Relaxed structures from a DFT study of these cases:
- bis(ethylcyclopentadienyl)ruthenium adsorbed on a full inhibitor layer of 1,2-ethanedithiol (bound by ethanedithiol → C2H5S2* + ½ H2; 3.4 per nm²) on bare TiN(100)
- the reaction [C2H4S2]H* + Ru(EtCp)2 → [C2H4S2]Ru(EtCp)* + EtCpH (Ru(EtCp)2 = bis(ethylcyclopentadienyl)ruthenium) at a full inhibitor layer of 1,2-ethanedithiol (bound by ethanedithiol → C2H5S2* + ½ H2; 3.4 per nm²) on bare TiN(100)
- bis(ethylcyclopentadienyl)ruthenium adsorbed on a full inhibitor layer of 1,2-ethanedithiol (bound by ethanedithiol → C2H5S2* + ½ H2; 3.4 per nm²), less one molecule per cell, on bare TiN(100)
- the reaction [C2H5S2]* + Ru(EtCp)2 → EtCp* + [C2H5S2]Ru(EtCp)* (Ru(EtCp)2 = bis(ethylcyclopentadienyl)ruthenium) at a full inhibitor layer of 1,2-ethanedithiol (bound by ethanedithiol → C2H5S2* + ½ H2; 3.4 per nm²), less one molecule per cell, on bare TiN(100)

They can include metastable forms and reference structures, such as a clean host or a free molecule. Learned potentials proposed many of the starting structures, and made any amorphous part.

A slab (C26H48N80RuS12Ti80), relaxed in r2SCAN+rVV10 with the first 80 atoms held:
247
Lattice="13.3585 0 0 0 13.3585 0 0 0 30" pbc="T T F"
N 0 0 6
N 6.679 0 6
Ti 4.676 0.668 6
Ti 11.355 0.668 6
N 2.672 1.336 6
N 9.351 1.336 6
Ti 0.668 2.004 6
Ti 7.347 2.004 6
N 5.343 2.672 6
N 12.023 2.672 6
Ti 3.34 3.34 6
Ti 10.019 3.34 6
N 1.336 4.008 6
N 8.015 4.008 6
Ti 6.011 4.676 6
Ti 12.691 4.676 6
N 4.008 5.343 6
N 10.687 5.343 6
Ti 2.004 6.011 6
Ti 8.683 6.011 6
N 0 6.679 6
N 6.679 6.679 6
Ti 4.676 7.347 6
Ti 11.355 7.347 6
N 2.672 8.015 6
N 9.351 8.015 6
Ti 0.668 8.683 6
Ti 7.347 8.683 6
N 5.343 9.351 6
N 12.023 9.351 6
Ti 3.34 10.019 6
Ti 10.019 10.019 6
N 1.336 10.687 6
N 8.015 10.687 6
Ti 6.011 11.355 6
Ti 12.691 11.355 6
N 4.008 12.023 6
N 10.687 12.023 6
Ti 2.004 12.691 6
Ti 8.683 12.691 6
Ti 0 0 8.112
Ti 6.679 0 8.112
N 4.676 0.668 8.112
N 11.355 0.668 8.112
Ti 2.672 1.336 8.112
Ti 9.351 1.336 8.112
N 0.668 2.004 8.112
N 7.347 2.004 8.112
Ti 5.343 2.672 8.112
Ti 12.023 2.672 8.112
N 3.34 3.34 8.112
N 10.019 3.34 8.112
Ti 1.336 4.008 8.112
Ti 8.015 4.008 8.112
N 6.011 4.676 8.112
N 12.691 4.676 8.112
Ti 4.008 5.343 8.112
Ti 10.687 5.343 8.112
N 2.004 6.011 8.112
N 8.683 6.011 8.112
Ti 0 6.679 8.112
Ti 6.679 6.679 8.112
N 4.676 7.347 8.112
N 11.355 7.347 8.112
Ti 2.672 8.015 8.112
Ti 9.351 8.015 8.112
N 0.668 8.683 8.112
N 7.347 8.683 8.112
Ti 5.343 9.351 8.112
Ti 12.023 9.351 8.112
N 3.34 10.019 8.112
N 10.019 10.019 8.112
Ti 1.336 10.687 8.112
Ti 8.015 10.687 8.112
N 6.011 11.355 8.112
N 12.691 11.355 8.112
Ti 4.008 12.023 8.112
Ti 10.687 12.023 8.112
N 2.004 12.691 8.112
N 8.683 12.691 8.112
N 0 0.001 10.241
Ti 4.677 0.656 10.24
Ti 11.338 0.659 10.226
N 2.671 1.334 10.241
Ti 7.366 1.978 10.247
N 5.347 2.672 10.244
Ti 3.314 3.329 10.212
Ti 10.011 3.351 10.239
Ti 6.033 4.694 10.239
Ti 12.69 4.654 10.23
N 4.005 5.338 10.235
N 10.686 5.347 10.243
Ti 1.989 6.001 10.228
Ti 8.669 6.002 10.233
N 13.356 6.681 10.245
Ti 4.679 7.342 10.209
Ti 11.356 7.355 10.221
N 2.669 8.009 10.228
N 9.352 8.018 10.235
Ti 0.67 8.707 10.234
Ti 7.349 8.668 10.226
N 5.346 9.358 10.238
Ti 3.327 10.014 10.218
Ti 12.693 11.323 10.232
N 10.691 12.02 10.243
Ti 2.012 12.692 10.218
Ti 8.68 12.688 10.247
N 6.682 0.002 10.269
N 9.356 1.336 10.278
Ti 0.672 2.034 10.252
N 12.015 2.665 10.265
N 1.33 4.011 10.254
N 8.011 4 10.25
N 6.678 6.681 10.252
N 12.02 9.346 10.257
Ti 10.026 10.039 10.261
N 1.339 10.691 10.261
N 8.017 10.684 10.253
Ti 6.032 11.383 10.256
N 4.011 12.018 10.256
Ti 0.012 0 12.222
Ti 5.349 2.657 12.23
Ti 3.998 5.339 12.223
Ti 0.005 6.686 12.246
Ti 9.341 8.019 12.225
Ti 5.351 9.333 12.223
N 11.385 0.624 12.262
N 4.667 0.666 12.336
Ti 2.658 1.371 12.319
N 7.353 2.014 12.344
N 3.361 3.342 12.288
N 9.996 3.382 12.281
Ti 7.992 4.03 12.336
N 12.679 4.676 12.329
Ti 10.699 5.36 12.308
N 2.004 6.019 12.322
N 8.682 6.023 12.338
N 4.658 7.342 12.283
N 11.345 7.341 12.288
Ti 2.674 8.029 12.3
N 0.688 8.686 12.334
N 7.344 8.683 12.326
N 3.369 9.992 12.287
Ti 8.002 10.698 12.339
N 12.711 11.353 12.342
Ti 3.985 12.003 12.288
Ti 10.702 12.006 12.331
N 1.999 12.72 12.281
N 8.702 12.687 12.331
Ti 9.384 1.342 12.37
N 0.651 2.001 12.403
Ti 11.999 2.655 12.365
Ti 1.321 4.025 12.435
N 5.989 4.675 12.354
Ti 6.656 6.678 12.419
Ti 12.029 9.319 12.401
N 10.02 10.003 12.397
Ti 1.348 10.686 12.386
N 5.995 11.349 12.382
Ti 6.673 0.007 12.455
H 9.545 7.597 14.492
S 10.641 2.268 14.6
H 5.398 4.247 14.647
H 12.772 0.149 14.742
S 2.12 11.42 14.718
S 1.573 4.365 14.823
H 5.506 11.08 14.77
S 6.951 0.452 14.862
S 3.169 1.486 14.926
H 0.18 2.409 14.92
S 11.054 5.757 14.926
S 6.584 7.136 14.859
S 2.733 7.687 14.864
S 12.437 8.877 14.868
S 10.833 12.038 14.926
S 7.773 4.029 15.034
S 7.848 10.577 15.016
H 11.681 10.939 14.986
H 3.06 0.13 15.085
H 7.506 9.258 15.105
H 7.648 2.682 15.204
H 1.417 7.721 15.188
H 10.173 4.87 15.432
C 10.128 7.272 15.361
C 6.048 4.428 15.505
H 4.215 9.402 15.477
C 12.015 13.291 15.506
C 0.847 2.904 15.624
C 6.218 11.182 15.59
C 11.276 1.188 15.928
C 11.007 8.387 15.89
C 3.269 9.078 15.91
C 5.911 5.858 15.983
H 4.847 6.061 16.145
H 9.378 6.988 16.102
H 10.371 9.262 16.063
C 2.288 10.222 16.084
C 6.273 12.618 16.061
C 1.876 1.93 16.158
H 5.771 3.729 16.297
H 1.294 9.832 16.319
H 5.253 12.923 16.319
H 5.922 10.524 16.411
H 12.538 12.845 16.356
H 1.41 0.994 16.48
H 11.947 1.802 16.531
H 0.244 3.267 16.464
H 10.422 0.917 16.555
H 6.431 5.984 16.936
H 0.192 6.121 16.852
H 11.422 8.082 16.853
H 3.476 8.633 16.887
H 2.624 10.805 16.948
H 2.413 2.367 17.002
H 6.888 12.697 16.96
H 2.696 5.316 17.332
C 0.85 6.541 17.599
H 10.547 3.666 17.754
H 11.641 5.053 17.871
C 2.19 6.115 17.855
C 11.141 4.27 18.444
H 12.794 2.884 18.458
C 0.57 7.636 18.472
H 13.001 8.187 18.53
H 4.807 7.43 18.68
C 2.75 6.942 18.881
H 10.451 4.75 19.142
C 12.164 3.414 19.18
H 4.498 5.839 19.339
C 1.737 7.886 19.26
C 4.161 6.879 19.379
Ru 1.016 5.871 19.67
H 11.643 2.635 19.752
H 1.615 3.022 19.956
H 1.833 8.649 20.017
C 13.06 4.168 20.112
C 1.057 3.825 20.417
C 4.351 7.44 20.782
H 4.113 8.504 20.818
C 12.71 5.279 20.948
H 11.755 5.782 20.962
H 5.384 7.322 21.114
C 1.537 4.706 21.434
H 3.698 6.929 21.492
C 0.48 5.609 21.761
H 2.522 4.69 21.875
H 0.524 6.402 22.493

A slab (C26H48N80RuS12Ti80), relaxed in r2SCAN+rVV10 with the first 80 atoms held:
247
Lattice="13.3585 0 0 0 13.3585 0 0 0 30" pbc="T T F"
N 0 0 6
N 6.679 0 6
Ti 4.676 0.668 6
Ti 11.355 0.668 6
N 2.672 1.336 6
N 9.351 1.336 6
Ti 0.668 2.004 6
Ti 7.347 2.004 6
N 5.343 2.672 6
N 12.023 2.672 6
Ti 3.34 3.34 6
Ti 10.019 3.34 6
N 1.336 4.008 6
N 8.015 4.008 6
Ti 6.011 4.676 6
Ti 12.691 4.676 6
N 4.008 5.343 6
N 10.687 5.343 6
Ti 2.004 6.011 6
Ti 8.683 6.011 6
N 0 6.679 6
N 6.679 6.679 6
Ti 4.676 7.347 6
Ti 11.355 7.347 6
N 2.672 8.015 6
N 9.351 8.015 6
Ti 0.668 8.683 6
Ti 7.347 8.683 6
N 5.343 9.351 6
N 12.023 9.351 6
Ti 3.34 10.019 6
Ti 10.019 10.019 6
N 1.336 10.687 6
N 8.015 10.687 6
Ti 6.011 11.355 6
Ti 12.691 11.355 6
N 4.008 12.023 6
N 10.687 12.023 6
Ti 2.004 12.691 6
Ti 8.683 12.691 6
Ti 0 0 8.112
Ti 6.679 0 8.112
N 4.676 0.668 8.112
N 11.355 0.668 8.112
Ti 2.672 1.336 8.112
Ti 9.351 1.336 8.112
N 0.668 2.004 8.112
N 7.347 2.004 8.112
Ti 5.343 2.672 8.112
Ti 12.023 2.672 8.112
N 3.34 3.34 8.112
N 10.019 3.34 8.112
Ti 1.336 4.008 8.112
Ti 8.015 4.008 8.112
N 6.011 4.676 8.112
N 12.691 4.676 8.112
Ti 4.008 5.343 8.112
Ti 10.687 5.343 8.112
N 2.004 6.011 8.112
N 8.683 6.011 8.112
Ti 0 6.679 8.112
Ti 6.679 6.679 8.112
N 4.676 7.347 8.112
N 11.355 7.347 8.112
Ti 2.672 8.015 8.112
Ti 9.351 8.015 8.112
N 0.668 8.683 8.112
N 7.347 8.683 8.112
Ti 5.343 9.351 8.112
Ti 12.023 9.351 8.112
N 3.34 10.019 8.112
N 10.019 10.019 8.112
Ti 1.336 10.687 8.112
Ti 8.015 10.687 8.112
N 6.011 11.355 8.112
N 12.691 11.355 8.112
Ti 4.008 12.023 8.112
Ti 10.687 12.023 8.112
N 2.004 12.691 8.112
N 8.683 12.691 8.112
N 0 0.001 10.242
Ti 4.677 0.657 10.239
Ti 11.339 0.659 10.226
N 2.671 1.334 10.241
Ti 7.367 1.979 10.247
N 5.347 2.672 10.243
Ti 3.314 3.329 10.213
Ti 10.012 3.351 10.239
N 8.011 4 10.25
Ti 6.033 4.694 10.239
Ti 12.689 4.654 10.23
N 4.005 5.339 10.235
N 10.686 5.347 10.243
Ti 1.99 6.001 10.229
Ti 8.669 6.002 10.232
N 13.356 6.682 10.244
Ti 4.679 7.342 10.209
Ti 11.356 7.355 10.22
N 2.668 8.01 10.229
N 9.351 8.019 10.234
Ti 0.67 8.708 10.236
Ti 7.348 8.668 10.226
N 5.345 9.358 10.238
Ti 3.326 10.014 10.218
Ti 12.693 11.324 10.233
N 10.691 12.02 10.243
Ti 2.011 12.691 10.219
Ti 8.68 12.689 10.247
N 6.682 0.002 10.269
N 9.357 1.337 10.278
Ti 0.672 2.034 10.252
N 12.015 2.665 10.265
N 1.33 4.011 10.254
N 6.678 6.681 10.252
N 12.02 9.347 10.257
Ti 10.025 10.04 10.26
N 1.339 10.692 10.262
N 8.017 10.684 10.253
Ti 6.033 11.383 10.255
N 4.011 12.019 10.255
Ti 0.012 0 12.223
Ti 5.349 2.657 12.23
Ti 3.997 5.34 12.223
Ti 0.006 6.686 12.244
Ti 9.34 8.019 12.224
Ti 5.351 9.333 12.223
N 11.385 0.625 12.263
N 4.667 0.665 12.334
Ti 2.659 1.37 12.32
N 7.353 2.014 12.344
N 3.361 3.342 12.289
N 9.997 3.382 12.282
Ti 7.993 4.03 12.334
N 12.679 4.676 12.328
Ti 10.699 5.361 12.308
N 2.003 6.019 12.325
N 8.682 6.024 12.338
N 4.657 7.343 12.283
N 11.345 7.342 12.287
Ti 2.675 8.031 12.301
N 0.687 8.685 12.336
N 7.343 8.683 12.327
N 3.369 9.993 12.288
Ti 8.001 10.698 12.339
N 12.711 11.353 12.341
Ti 3.987 12.003 12.284
Ti 10.701 12.007 12.33
N 2 12.719 12.285
N 8.702 12.688 12.331
Ti 9.385 1.344 12.37
N 0.651 2.001 12.403
Ti 12 2.655 12.367
Ti 1.32 4.022 12.432
N 5.99 4.676 12.353
Ti 6.655 6.678 12.421
Ti 12.027 9.32 12.4
N 10.019 10.004 12.396
Ti 1.348 10.687 12.391
N 5.995 11.35 12.38
Ti 6.675 0.008 12.456
H 9.519 7.602 14.486
S 10.652 2.271 14.607
H 5.404 4.221 14.638
H 12.773 0.141 14.739
S 2.105 11.405 14.729
S 1.567 4.355 14.82
H 5.495 11.077 14.774
S 6.95 0.451 14.862
S 3.181 1.481 14.923
H 0.185 2.394 14.936
S 11.049 5.778 14.925
S 6.571 7.123 14.862
S 2.726 7.683 14.871
S 12.414 8.891 14.87
S 10.826 12.039 14.921
S 7.78 4.028 15.028
S 7.839 10.573 15.016
H 11.669 10.936 14.983
H 3.078 0.126 15.086
H 7.496 9.255 15.104
H 7.668 2.681 15.2
H 1.404 7.695 15.166
H 10.176 4.883 15.432
C 10.107 7.285 15.355
C 6.051 4.408 15.497
C 12.016 13.284 15.502
C 0.857 2.892 15.633
H 4.186 9.38 15.579
C 6.211 11.181 15.592
C 11.281 1.181 15.93
C 10.973 8.411 15.882
C 5.896 5.836 15.977
C 3.217 9.059 15.96
H 10.33 9.286 16.032
H 4.829 6.031 16.129
H 9.357 6.995 16.094
C 2.235 10.208 16.101
C 6.271 12.617 16.061
C 1.894 1.923 16.16
H 5.783 3.704 16.288
H 1.234 9.82 16.307
H 5.253 12.925 16.323
H 5.917 10.525 16.415
H 12.537 12.834 16.351
H 10.423 0.908 16.55
H 1.432 0.986 16.486
H 11.949 1.788 16.545
H 0.265 3.258 16.479
H 6.404 5.963 16.937
H 11.374 8.127 16.859
H 3.371 8.599 16.941
H 2.434 2.364 17.001
H -0.001 6.901 16.955
H 2.547 10.791 16.972
H 6.889 12.694 16.959
H 2.208 5.417 17.06
H 11.67 4.026 17.36
H 9.363 3.224 17.758
C 1.904 6.118 17.823
C 0.721 6.917 17.76
H 4.11 4.379 17.881
H 10.752 5.281 18.156
C 11.18 4.283 18.304
C 10.061 3.281 18.597
H 10.47 2.284 18.768
H 0.348 2.801 18.78
C 0.671 7.719 18.944
C 4.163 4.431 18.971
C 2.592 6.411 19.043
H 4.71 6.508 19.082
H 13.257 8.428 19.202
H 5.148 4.074 19.276
H 3.406 3.752 19.369
C 12.199 4.341 19.396
C 0.016 3.527 19.509
H 9.505 3.569 19.491
Ru 0.602 5.62 19.496
C 3.916 5.852 19.464
C 1.823 7.404 19.734
C 12.134 5.15 20.577
H 3.99 5.889 20.555
C 0.671 3.838 20.742
H 2.07 7.833 20.695
H 11.365 5.876 20.794
H 1.581 3.392 21.113
C 13.26 4.845 21.403
H 0.133 5.297 22.355

A slab (C26H48N80RuS12Ti80), relaxed in r2SCAN+rVV10 with the first 80 atoms held:
247
Lattice="13.3585 0 0 0 13.3585 0 0 0 30" pbc="T T F"
N 0 0 6
N 6.679 0 6
Ti 4.676 0.668 6
Ti 11.355 0.668 6
N 2.672 1.336 6
N 9.351 1.336 6
Ti 0.668 2.004 6
Ti 7.347 2.004 6
N 5.343 2.672 6
N 12.023 2.672 6
Ti 3.34 3.34 6
Ti 10.019 3.34 6
N 1.336 4.008 6
N 8.015 4.008 6
Ti 6.011 4.676 6
Ti 12.691 4.676 6
N 4.008 5.343 6
N 10.687 5.343 6
Ti 2.004 6.011 6
Ti 8.683 6.011 6
N 0 6.679 6
N 6.679 6.679 6
Ti 4.676 7.347 6
Ti 11.355 7.347 6
N 2.672 8.015 6
N 9.351 8.015 6
Ti 0.668 8.683 6
Ti 7.347 8.683 6
N 5.343 9.351 6
N 12.023 9.351 6
Ti 3.34 10.019 6
Ti 10.019 10.019 6
N 1.336 10.687 6
N 8.015 10.687 6
Ti 6.011 11.355 6
Ti 12.691 11.355 6
N 4.008 12.023 6
N 10.687 12.023 6
Ti 2.004 12.691 6
Ti 8.683 12.691 6
Ti 0 0 8.112
Ti 6.679 0 8.112
N 4.676 0.668 8.112
N 11.355 0.668 8.112
Ti 2.672 1.336 8.112
Ti 9.351 1.336 8.112
N 0.668 2.004 8.112
N 7.347 2.004 8.112
Ti 5.343 2.672 8.112
Ti 12.023 2.672 8.112
N 3.34 3.34 8.112
N 10.019 3.34 8.112
Ti 1.336 4.008 8.112
Ti 8.015 4.008 8.112
N 6.011 4.676 8.112
N 12.691 4.676 8.112
Ti 4.008 5.343 8.112
Ti 10.687 5.343 8.112
N 2.004 6.011 8.112
N 8.683 6.011 8.112
Ti 0 6.679 8.112
Ti 6.679 6.679 8.112
N 4.676 7.347 8.112
N 11.355 7.347 8.112
Ti 2.672 8.015 8.112
Ti 9.351 8.015 8.112
N 0.668 8.683 8.112
N 7.347 8.683 8.112
Ti 5.343 9.351 8.112
Ti 12.023 9.351 8.112
N 3.34 10.019 8.112
N 10.019 10.019 8.112
Ti 1.336 10.687 8.112
Ti 8.015 10.687 8.112
N 6.011 11.355 8.112
N 12.691 11.355 8.112
Ti 4.008 12.023 8.112
Ti 10.687 12.023 8.112
N 2.004 12.691 8.112
N 8.683 12.691 8.112
N 13.355 -0.001 10.24
Ti 4.671 0.658 10.237
Ti 11.326 0.658 10.209
N 2.673 1.336 10.239
Ti 0.685 2.022 10.24
N 5.346 2.672 10.248
N 12.015 2.669 10.242
Ti 3.32 3.339 10.227
Ti 9.993 3.346 10.243
N 1.331 4.011 10.25
Ti 6.034 4.691 10.237
Ti 12.692 4.672 10.214
N 4.009 5.338 10.249
Ti 2 5.998 10.242
Ti 8.678 5.996 10.234
N -0.001 6.683 10.24
Ti 4.675 7.336 10.233
Ti 11.347 7.359 10.222
N 2.674 8.007 10.233
N 9.35 8.019 10.247
Ti 0.677 8.695 10.228
Ti 7.352 8.679 10.218
N 5.348 9.357 10.243
Ti 3.333 10.013 10.214
Ti 12.693 11.324 10.231
Ti 2.011 12.694 10.219
N 6.677 0.004 10.27
N 9.349 1.338 10.267
Ti 7.361 1.978 10.254
N 8.009 3.999 10.251
N 10.686 5.344 10.251
N 6.682 6.683 10.257
N 12.02 9.346 10.253
Ti 10.019 10.037 10.256
N 1.34 10.689 10.255
N 8.016 10.692 10.253
Ti 6.03 11.386 10.257
N 4.008 12.018 10.259
N 10.687 12.02 10.25
Ti 8.676 12.699 10.253
Ti 0 0.001 12.238
N 11.377 0.668 12.238
Ti 5.344 2.662 12.238
Ti 12.009 2.662 12.241
Ti 13.357 6.69 12.24
Ti 5.354 9.342 12.229
N 4.647 0.673 12.314
Ti 2.666 1.366 12.324
N 3.347 3.348 12.329
N 10.023 3.357 12.34
N 5.996 4.683 12.319
N 12.68 4.673 12.276
Ti 4.006 5.339 12.27
Ti 10.705 5.366 12.333
N 1.996 6.01 12.347
N 8.702 6.006 12.326
N 11.344 7.345 12.298
Ti 2.678 8.017 12.315
Ti 9.331 8.008 12.252
N 0.689 8.684 12.305
N 7.345 8.707 12.29
N 3.369 9.982 12.268
Ti 8.013 10.714 12.345
N 12.715 11.337 12.321
Ti 3.969 12.001 12.312
Ti 10.709 12.016 12.316
N 1.986 12.72 12.276
Ti 9.368 1.335 12.407
N 0.645 1.997 12.366
N 7.34 2.002 12.371
Ti 1.303 3.994 12.396
Ti 8.008 4.034 12.351
Ti 6.683 6.683 12.38
N 4.679 7.344 12.355
Ti 12.03 9.32 12.391
N 10.025 10.011 12.381
Ti 1.352 10.681 12.351
N 5.991 11.347 12.383
N 8.697 12.698 12.362
Ti 6.66 0.002 12.484
H 5 4.575 14.598
H 0.398 1.256 14.734
H 3.393 5.374 14.724
S 2.291 11.46 14.66
S 11.794 12.398 14.714
S 10.093 1.761 14.82
S 7.193 7.4 14.782
S 12.389 8.91 14.838
H 5.364 11.386 14.788
S 6.489 0.171 14.896
S 2.789 1.492 14.946
S 7.466 3.802 14.892
S 1.145 4.338 14.864
H 12.753 5.044 14.86
S 11.33 5.298 14.924
S 2.48 7.877 14.89
H 10.141 7.99 14.886
H 8.08 9.256 15.011
S 8.353 10.623 14.978
H 12.132 11.106 15.048
H 2.843 0.114 15.057
H 8.531 2.856 15.051
H 1.222 8.375 15.086
C 4.373 5.244 15.191
H 4.868 6.215 15.225
H 4.351 9.298 15.266
C 1.056 1.587 15.534
H 8.971 13.131 15.514
C 10.972 8.058 15.595
C 5.905 11.938 15.558
H 9.158 5.277 15.667
C 3.431 9.117 15.828
C 9.757 0.379 15.96
C 0.674 2.979 15.988
C 8.166 5.038 16.036
H 12.945 3.008 16.129
C 11.309 6.676 16.131
C 2.658 10.393 16.091
C 7.006 11.077 16.143
C 7.341 6.292 16.223
C 10.979 12.906 16.265
H 0.967 0.877 16.361
H 10.616 8.676 16.425
H 5.195 12.167 16.36
H 3.49 3.778 16.474
H 6.6 10.13 16.514
C 4.174 4.622 16.576
H 6.345 6.051 16.589
H 12.293 6.672 16.606
H 1.71 10.153 16.581
H 11.715 0.109 16.845
H 3.699 8.638 16.774
H 3.238 11.006 16.787
H 10.708 11.997 16.81
H 9.36 0.805 16.886
H 1.15 3.221 16.943
H 5.122 4.2 16.924
H 10.571 6.39 16.885
H 8.271 4.525 16.998
H 7.829 6.892 16.999
H 7.494 11.597 16.97
H 1.487 5.747 17.126
C 3.658 5.571 17.611
H 2.925 1.971 17.806
C 2.308 6.028 17.768
H 3.746 13.067 18.377
H 4.54 2.071 18.456
C 4.436 6.213 18.632
C 3.505 1.836 18.722
H 5.495 6.075 18.793
C 2.257 6.935 18.869
C 3.404 0.377 19.171
H 1.378 7.449 19.227
H 2.373 0.113 19.417
H 0.826 2.93 19.366
C 3.575 7.048 19.409
Ru 2.921 4.969 19.571
C 3.027 2.796 19.761
C 1.675 3.223 19.966
H 4.014 0.193 20.057
H 3.869 7.66 20.247
C 3.818 3.403 20.79
H 4.883 3.273 20.916
C 1.636 4.086 21.104
H 0.757 4.561 21.512
C 2.964 4.195 21.616
H 3.267 4.769 22.477
